Calculated properties

We ran r2SCAN on a neutral Si-site vacancy in cubic O3SiSr (space group Pm-3m) (vs. pure elements, 40 atoms/cell) and found that its E_form is 11.53 eV. We ran SevenNet-0 (machine-learned potential) on a neutral Hf-site vacancy in CHf2Sn MAX phase (vs. pure elements, 32 atoms/cell) and found that its E_form is 3.73 eV. We ran MS2 on a neutral C interstitial in VTaNbC3 (space group P3m1) (24-atom cell, from the pure elements) (remark: doubtful: it includes the strain energy of another functional's geometry) and found that its E_form is 3.63 eV. We ran PET-OMat-S (machine-learned potential) on a neutral Ge-on-Si antisite in monoclinic ordered MgGe0.5Si0.5N2 (space group P21) (vs. pure elements, 32 atoms/cell) and found that its E_form is 2.44 eV. When a neutral Se-on-Mo antisite (next to 3 Se and 3 Te) in trigonal ordered MoSe0.5Te1.5 (space group P3m1) (vs. pure elements, 24 atoms/cell) is calculated with SevenNet-0 (machine-learned potential) (remark: doubtful: it includes the strain energy of another functional's geometry), the E_form is 3.05 eV. We ran SevenNet-l3i5 (machine-learned potential) on a neutral Mg-on-Zn antisite in orthorhombic ordered Mg0.75Zn0.25O (space group Cmmm) (biaxially strained by -1% in the (001) plane ({110} in cubic notation), cell of 32 atoms, elemental reference states) and found that its E_form is -2.83 eV. When a neutral Fe-on-Pt antisite in rhombohedral CoFe6Pt (space group R-3m) (vs. pure elements, 32 atoms/cell) is calculated with MACE-MPA-0 (machine-learned potential), the E_form is 0.16 eV. When a neutral Si vacancy (next to 2 Ge and 2 Sn) in SnGeSi4 (space group P21) (24-atom cell, from the pure elements) is calculated with LDA (remark: doubtful: it relaxed to a cell whose proportions differ from the given one's by over 8%), the E_form is 1.82 eV. When a neutral S interstitial in hexagonal CaO4S (space group P6222) (vs. pure elements, 36 atoms/cell) is calculated with PBEsol, the E_form is 2.70 eV. When a neutral S-site vacancy (site 6 of 8) in trigonal MoS8SnW2 (space group P3m1) (vs. pure elements, 36 atoms/cell) is calculated with PET-MAD-S 1.6 (machine-learned potential) (remark: doubtful: it includes the strain energy of another functional's geometry), the E_form is 2.96 eV. When a neutral Co-on-Mo antisite in TaMoCo4 (space group F-43m) (24-atom cell, from the pure elements) is calculated with PET-OMat-S (machine-learned potential), the E_form is 0.36 eV. We ran PBEsol on a neutral Hf-on-Ti antisite in monoclinic ordered Hf0.4Zr0.2Ti0.4N (space group C2/m) (vs. pure elements, 30 atoms/cell) and found that its E_form is -0.02 eV.